crystal  symmetry  theory  remark  energy of mixing from AgTeF6 and AgTeCl6 in the Fm-3m structure [meV/atom]
AgTeCl3F3  Fmm2  r2SCAN-L  doubtful: it includes the strain energy of another functional's geometry  -3.153
AgTeCl2F4  I4/mmm  HSE06  doubtful: it includes the strain energy of another functional's geometry  -11.22
AgTeCl5F  I4mm  PBEsol+D3(BJ)  doubtful: it includes the strain energy of another functional's geometry  5.431